DFT results

| Formula | Case | Method | Remark | Nuclear quadrupole coupling constant C_Q of ⁶⁷Zn [MHz] |
|---|---|---|---|---|
| non-crystalline InGaZnO4 formed by cooling at 3 kelvin per picosecond | Zn atom (bonded to 4 O; 2.46 Å from the defect) at interstitial H (charge -1; as a hydroxyl; nearest metals Ga at 2.4 Å, Zn at 2.5 Å, Zn at 2.9 Å, Zn at 2.9 Å and Ga at 3.1 Å) | LAK on r²SCAN geometries | such values missed their lab check; a learned potential made the glass; metals trap two of the electrons, and in HSE06 such forms are almost never as stable as charge +1 | -13.5 |